{"compound": "Pca2_1 HfO2 (001) slab in vacuum (6 cation layers)", "system": "polar axis c, 1×2 cell, with 2 × (OH⁻ added on the positive face and H⁺ added on the negative face), doped with 1 La for Hf and 1 interstitial H per 52 Å² cell, dopants in the middle layers", "method": "one-shot HSE06 on r2SCAN+rVV10 orbitals and geometries", "remark": "not checked against measurements", "solution energy (taking up hexagonal La2O3 and H2O and giving off monoclinic HfO2) [eV per La]": 0.09}
{"compound": "Pca2_1 ZrO2 (100) slab in vacuum (6 cation layers)", "system": "polar axis c, 1×2 cell, bare, doped with 1 La for Zr and 1 interstitial H per 51 Å² cell, dopants in the middle layers", "method": "r2SCAN+rVV10", "remark": "not checked against measurements", "solution energy (taking up hexagonal La2O3 and H2O and giving off monoclinic ZrO2) [eV per La]": 0.547, "magnitude of the change on doping in the vacuum-level step [eV]": 0.14}